RPBE run on a single P adatom on Ni(111) finished: nearest Ni neighbor distance at the minimum-energy binding site = 2.15 Å, Δz from the clean surface's topmost atom, at the most stable binding site = 1.62 Å, net atomic charge from Bader analysis at the most stable site = -0.12 e, absolute Hirshfeld spin moment of the adatom at its most stable site = 0.01 μ_B, ΔE_hcp-fcc = 0.013 eV